Simulation summary

As on Si's site next to interstitial H in α-quartz SiO2 (space group P3221) (charge -1, spin 1/2, about C1 symmetry, nucleus: O with 1 Si at 1.58 Å and 1 As at 1.98 Å, 1.98 Å from the atom with the most spin) was studied in HSE06 (remark: this charge is never the stable one), where its ¹⁷O A<sub>iso</sub> equals -56.6 MHz, its ¹⁷O dipolar hyperfine coupling T (A∥ = a<sub>iso</sub> + 2T) equals -7.88 MHz, its nuclear quadrupole coupling constant of ¹⁷O equals 3.65 MHz, its quadrupolar asymmetry parameter η<sub>Q</sub> equals 0.73, its Voronoi spin population of the atom equals 0.055 electrons and its integrated s spin density inside the atomic PAW sphere equals 0.006 electrons.

Within harmonic transition-state theory on rev-vdW-DF2, the elementary step Mo(OH)Cl<sub>4</sub>(ads) + H(ads) → MoCl<sub>4</sub>(ads) + H<sub>2</sub>O(ads) on tetragonal MoSi<sub>2</sub>(112) with Si termination (remark: this method missed its lab check on barriers; the surface itself rearranges; the saddle is only one stage's, and another may be higher; DFT didn't follow the whole path) is found to have a log10 k<sub>fwd</sub> (s⁻¹ per site, unit coverages) at 200 °C of -3.5, a log10 k<sub>fwd</sub> (s⁻¹ per site, unit coverages) at 300 °C of -0.6, a log10 k<sub>fwd</sub> (s⁻¹ per site, unit coverages) at 400 °C of 1.5 and a log₁₀(k_−1/s⁻¹), reverse step, per site with θ = 1 for each reacting adsorbate, T = 300 °C of 8.6.

Interstitial Al in rhombohedral Bi2Te3 (space group R-3m) was studied in HSE06 (remark: a lower state may be missing; this method missed its lab check), where its most positive thermodynamically stable charge state equals 3 e and its lowest stable charge state q equals 0.00 e.

Substitutional O on the C site in 4H-SiC (4H polytype, charge 0, on the C site with 4 Si at 1.89 Å, atom: Si with 1 O at 1.68 Å and 3 C at 1.84 to 1.91 Å, 1.7 Å from the defect) was studied in r2SCAN, where its ground-state Bader charge of Si equals 2.84 e and its Δq<sub>Bader</sub>(Si) relative to the pristine bulk equals 0.11 e.

An O atom (bonded to 1 In, 2 Ga and 1 Zn; 2.62 Å from the defect) at interstitial H (charge -1; as H on metal; nearest metals Zn at 1.8 Å, In at 1.9 Å, Ga at 2.6 Å, Zn at 2.7 Å and Ga at 3.4 Å) in amorphous InGaZnO4 of low density (5.53 g/cm³) was studied in r2SCAN (remark: not checked against measurements; a learned potential made the glass; usually not the lowest form at this charge; without the cell's charged background, about 0.2 eV higher per unit of positive charge; with the core hole its sign may differ), where its initial-state O 1s binding energy relative to the average for oxygen in the defect-free film equals 0.31 eV and its initial-state chemical shift of the O 1s XPS binding energy from the same atom's defect-free value equals -0.04 eV.

the surface reaction CO(ads) → C(ads) + O(ads) on Ru(0001) with CO preadsorbed at a coverage of 9.8 nm⁻² (1.02 nm² cell) was studied in rev-vdW-DF2, where its C-O bond length in the transition state (breaking bond) equals 1.80 Å, its magnitude of the imaginary vibrational wavenumber at the saddle point, slab kept rigid equals 486 cm⁻¹, its q<sub>ads</sub>(TS), net Bader charge equals -1.00 e and its ZPVE correction to the forward barrier height equals -0.06 eV.

Within r²SCAN+rVV10, WOCl<sub>4</sub> on an a-Al<sub>2</sub>O<sub>3</sub> surface with an OH density of 7.2 nm⁻² (coverage 0.90 per nm², intact) (remark: one small patch, and a learned potential made the glass; the surface is metastable, as it has a lower form; a bond of the surface opens) is found to have a surface distortion energy of 0.27 eV, a ΔE<sub>def</sub> of the adsorbate of 0.37 eV, an E<sub>int</sub> between the deformed adsorbate and surface of -2.35 eV, a nonlocal vdW term of the adsorption energy of -0.46 eV, a change in zero-point vibrational energy on adsorption of 0.01 eV and a highest normal-mode wavenumber of the adsorbate in the harmonic approximation of 1036 cm⁻¹.

non-polar orthorhombic (Pbcn) HfO2 with Sn on 3.12% of the cation sites and uncompensated vacancies on 3.12% of the O sites (stress-free, one quasi-random Hf31SnO62 cell) was studied in r²SCAN+rVV10 (remark: not checked against measurements), where its calculated energy gap (counting any defect levels) equals 2.15 eV.

the isolated neutral Ne–Bi diatomic system (lowest electronic state found) was studied in scalar-relativistic r²SCAN, where its HOMO energy at 1.2 Å equals -3.83 eV, its HOMO energy at 1.3 Å equals -3.73 eV, its HOMO energy at 1.4 Å equals -3.70 eV, its HOMO energy at 1.5 Å equals -3.70 eV, its HOMO energy at 1.6 Å equals -3.73 eV and its HOMO energy at 1.8 Å equals -3.82 eV.

Within PBEsol + Boltzmann transport with a constant mean free path, Zr5Pb3Si (space group P63/mcm) (r2SCAN structure) (remark: not checked against measurements) is found to have a transverse orbital magnetoresistance Δρ/ρ at Bλ = 100 T nm (averaged over three axes) of 4.0 %, a transverse orbital magnetoresistance Δρ/ρ at Bλ = 1000 T nm (averaged over three axes) of 80 %, an orbital LMR at B × MFP = 100 T nm (mean of three axes) of 2.1 % and an orbital LMR at B × MFP = 1000 T nm (mean of three axes) of 28 %.

the intrinsic stacking fault on (111) in a random fcc Cu0.917Pd0.083 alloy (without segregation) was studied in RPBE on r²SCAN geometries (remark: the same calculation in r2SCAN missed its lab check), where its stacking fault energy equals 50.2 mJ/m².

Within r²SCAN+rVV10, a (001)-oriented polar orthorhombic Hf<sub>0.5</sub>Zr<sub>0.5</sub>O<sub>2</sub> film (space group Pca2_1) between two short-circuited NbN(110) electrodes (8 cation planes thick, ordered alloy, rock-salt NbN strained to fit the film, abrupt single-domain model, polarization counted from cubic fluorite, planes counted from the interface that the polarization points away from) (remark: not checked against measurements) is found to have a plane-resolved DOS at E = E<sub>F</sub> in cation plane no. 1 of 0.059 per eV per cation, a plane-resolved DOS at E = E<sub>F</sub> in cation plane no. 2 of 0.0030 per eV per cation, a plane-resolved DOS at E = E<sub>F</sub> in cation plane no. 3 of 0.00026 per eV per cation, a plane-resolved DOS at E = E<sub>F</sub> in cation plane no. 4 of 3.3e-05 per eV per cation, a plane-resolved DOS at E = E<sub>F</sub> in cation plane no. 5 of 0.00011 per eV per cation and a plane-resolved DOS at E = E<sub>F</sub> in cation plane no. 6 of 0.0013 per eV per cation.

Within PBEsol ΔSCF on r²SCAN+rVV10 geometries, a surface Al atom (bonded to 3 N; 0.9 Å below the adsorbate-free surface's top heavy atom) beside reacted NF3 (split into N (on N) and 3 × F (on Al)) on bare AlN(10-10) (coverage 1.08 per nm²) (remark: its lab check passed, but had no case like this; other products may be lower) is found to have an Al 2p3/2 CLS relative to the substrate component of 0.68 eV.

Within HSE06, substitutional Rh on the Si site in β-Si<sub>3</sub>N<sub>4</sub> (space group P6<sub>3</sub>/m, no. 176) (net spin 3 μB at charge -2 and 2 μB at charge -3, in a metastable form at charge -3) (remark: one charge is never the lowest (negative U)) is found to have a triple acceptor level (2-/3-) above E<sub>v</sub> of 4.89 eV and a triple acceptor level (2-/3-) below E<sub>c</sub> of 0.88 eV.

Within LDA, layered hexagonal (held flat) AlN with Sc on 41.7% of the cation sites, with the dopants filling adjacent basal planes in turn (stress-free, Al28Sc20N48 cell) (remark: not checked against measurements) is found to have an energy difference from the wurtzite phase, E − E<sub>wurtzite</sub> of -32.4 meV per formula unit.

A C atom (bonded to 3 F and C; one of 2 alike) of intact adsorbed hexafluoroacetylacetone (enol) on monoclinic ZrO<sub>2</sub>(-111) hydroxylated to 4.5 bridged OH groups/nm² (coverage 0.75 per nm²) was studied in r²SCAN on r²SCAN+rVV10 geometries (remark: at best metastable, as a reacted form is lower; a bond of the surface opens), where its ground-state Bader charge of C equals 1.87 e, its C Bader charge (core-hole state, incl. hole charge) equals 0.93 e, its ΔN<sub>Bader</sub> of the adsorbate (core-hole state minus ground state, overestimates charge transfer) equals 0.18 and its peak-to-peak variation of the initial-state carbon 1s shift among like atoms equals 0.17 eV.

outward diffusion of O at the Ir(111) surface (1.7 O atoms/nm², from its most stable site up to 2.15 Å deep to that on the surface) was studied in RPBE on rescaled rev-vdW-DF2 geometries, where its overall barrier height excluding zero-point energy equals 0.02 eV.

Within r2SCAN, an O atom (bonded to 3 Ga at 1.85 to 1.96 Å) in amorphous-phase Ga<sub>2</sub>O<sub>3</sub> (defect-free, quenched sample 1) (remark: such values missed their lab check; a learned potential made the glass) is found to have a C_Q (e²qQ/h) of ¹⁷O of 5.90 MHz and a η<sub>Q</sub> of 0.09.

An O atom (in CH3O; bonded to C, and to Si of the surface) of reacted HCHO (turned into CH3O (with H from the slab, on Si)) on hydrogen-passivated Si(100)-2×1 surface with a single H on every dimer atom (coverage 0.85 per nm²) was studied in PBEsol ΔSCF on r²SCAN+rVV10 geometries (remark: other products may be lower), where its E<sub>B</sub>(O 1s) (adsorbate-free surface E<sub>vac</sub> = 0, calibrated to one experimental line) equals 536.45 eV.

the reaction CH2CCH* → CHCCH* + H* on W(110) was studied in harmonic transition-state theory on rev-vdW-DF2 (remark: this method missed its lab check on barriers), where its log10(k<sub>1</sub>/s⁻¹), forward step, T = 200 °C equals 5.0, its log10(k<sub>1</sub>/s⁻¹), forward step, T = 300 °C equals 6.4, its log10(k<sub>1</sub>/s⁻¹), forward step, T = 400 °C equals 7.4 and its log₁₀(k_−1/s⁻¹), reverse step, per site with θ = 1 for each reacting adsorbate, T = 300 °C equals 3.5.

Within r²SCAN + T-matrix and Boltzmann transport, substitutional Hf on the In site in c-In<sub>2</sub>O<sub>3</sub> (C2-symmetric In site, charge +1, no free-carrier scattering, 1e20 defects/cm³) (remark: this method missed its lab check on dopants that give free carriers; the defect's scattering is probably a little low) is found to have an average rate of phonon scattering by defects at 0.5 THz of 0.0068 ns⁻¹, an average rate of phonon scattering by defects at 1 THz of 0.12 ns⁻¹, an average rate of phonon scattering by defects at 1.5 THz of 0.70 ns⁻¹, an average rate of phonon scattering by defects at 2 THz of 2.7 ns⁻¹, an average rate of phonon scattering by defects at 3 THz of 16 ns⁻¹ and an average rate of phonon scattering by defects at 4 THz of 25 ns⁻¹.

the gas-phase reaction SiHMe3 → SiMe2 + CH4 was studied in ωB97M-V//PBE0-D3(BJ), where its 298 K reaction enthalpy equals 217.6 kJ mol⁻¹, its Gibbs free energy change of the reaction at 298 K and 1 bar equals 171 kJ mol⁻¹, its Gibbs free energy change of the reaction at 500 K and 1 bar equals 140 kJ mol⁻¹ and its Gibbs free energy change of the reaction at 700 K and 1 bar equals 110 kJ mol⁻¹.

Al(hfac)(CH3)2 adsorbed on Cu(111) (hfac: hexafluoroacetylacetonate) was studied in detailed balance with unit sticking on optB88-vdW//rev-vdW-DF2 (remark: the same calculation in rev-vdW-DF2 missed its lab check on binding energies), where its desorption rate constant at 200 °C, log10(k/s⁻¹) equals 9.4, its desorption rate constant at 300 °C, log10(k/s⁻¹) equals 10.7 and its desorption rate constant at 400 °C, log10(k/s⁻¹) equals 11.7.

An O atom (bonded to 3 In and 1 Zn; 3.05 Å from the defect) at an O vacancy holding two H (charge 0; as two H on metals; the missing O was bonded to 1 In, 1 Ga and 2 Zn; nearest metals Zn at 1.9 Å, Ga at 1.9 Å, Zn at 2.2 Å, In at 2.8 Å and Ga at 3.4 Å) in a-InGaZnO (In:Ga:Zn = 3:1:2) was studied in LAK on r²SCAN geometries (remark: such values missed their lab check; a learned potential made the glass), where its C_Q (e²qQ/h) of ¹⁷O equals 3.80 MHz.